Calculated properties

appearance of H⁺ from gaseous Si3H8 under electron impact (co-products: SiH(SiH3)2 + 2 e⁻)
functional: CCSD(T)//ωB97X-D3(BJ)
remark: not checked against measurements
thermochemical threshold at 0 K: 17.27 eV

strontium-doped ZrO2 in the polar Pca2_1 phase, Sr on 3.12% of cation sites with compensating V_O on 1.56% of O sites, 0% biaxial strain relative to the polar phase's (111) plane, lowest-energy orientation for this phase, one Zr31SrO63 SQS cell
functional: HSE06 on r2SCAN+rVV10 geometries
remark: not checked against measurements
highest occupied state relative to that of the polar Pca2_1 film (anion alignment): 0.00 eV
conduction band minimum relative to that of the polar Pca21 film (aligned at the anions): 0.00 eV

wet chemical oxidation of the Si-Si bond of Si(SiH3)2(OH)-SiH3 (Si cluster model) with aqueous H2O2, 1 further explicit water, etchant at 1 mol/L, multistep oxidation
functional: ωB97M-V/SMD//B3LYP-D4
remark: this method missed its lab check
electronic energy of the reactant complex relative to the isolated reactants: -27.8 kJ/mol
E_el(TS1) − E_el(separated reactants) for Si–O bond formation with 2 H transfers: 61.1 kJ/mol
electronic energy of INT (adduct) relative to infinitely separated reactants: 45.4 kJ/mol
electronic energy of the second transition state relative to the separated reactants (Si-O forms, Si-Si breaks, O-O breaks and 2 H transfers): 68.1 kJ/mol
electronic energy change from the isolated reactants to the product complex: -559.0 kJ/mol

zinc-blende gallium(III) arsenide, gallium-site vacancy (VGa), charge 0, spin 3/2, about C3v symmetry, nucleus: Ga with 4 As at 2.45 to 2.47 Å, 2.46 Å from the atom with the most spin, mean of 3 alike
functional: HSE06 hybrid DFT
remark: the isotropic part lacks core polarization
⁶⁹Ga principal hyperfine coupling constant (smallest in magnitude): -9.34 MHz
intermediate-magnitude principal value of the ⁶⁹Ga hyperfine tensor: -15.2 MHz
principal value of A(⁶⁹Ga) with the greatest magnitude: -16.3 MHz

CH2CHCCH adsorbate on the Co/Si-terminated CoSi2(110) facet
functional: rev-vdW-DF2
change in zero-point vibrational energy (ZPVE) upon adsorption: 0.07 eV
net QTAIM charge on the adsorbate: -1.51 e
adsorption-induced work function change at a coverage of one adsorbate per 1.21 nm²: -0.40 eV
highest harmonic vibrational frequency of the adsorbate: 3102 cm-1

F_i in a-In-Ga-Zn-O (In:Ga:Zn = 1:3:2), site-averaged, E_F at the CBM, relative to ½F2
functional: HISS
remark: a learned potential made the glass; not checked against measurements
defect formation energy E^f[X^q] for q = -1: -4.04 eV

a-InGaZnO (In:Ga:Zn = 1:2:1), O atom (bonded to 1 In, 1 Ga and 1 Zn; 2.72 Å from the defect) at an O vacancy holding two H (charge +2; as one H on metal and a hydroxyl; the missing O was bonded to 1 In, 2 Ga and 1 Zn; nearest metals Zn at 1.8 Å, In at 2.0 Å, Ga at 2.4 Å, Ga at 2.8 Å and Ga at 3.2 Å)
functional: r2SCAN meta-GGA
remark: such values missed their lab check; a learned potential made the glass; includes a lasting rearrangement of the glass
nuclear quadrupole coupling constant C_Q of ¹⁷O: 5.14 MHz
η (EFG): 0.40

tungsten on the gallium site with added hydrogen near the interface of a-Al2O3 on a-InGa3Zn2O8, a-InGa3Zn2O8 side of interface 1, d = 0.6 Å
functional: HSE06 hybrid DFT
remark: one site in one model; includes a wider rearrangement of the stack; the passivant doesn't stay bonded at the defect; an unsure charge correction; not checked against measurements
E_b(H) referenced to H interstitial 5.5 Å inside a-InGa3Zn2O8, bound > 0, E_F = E_V of a-InGa3Zn2O8: 1.61 eV
E_b(H) referenced to H interstitial 5.5 Å inside a-InGa3Zn2O8, bound > 0, E_F = E_C of a-InGa3Zn2O8: 1.61 eV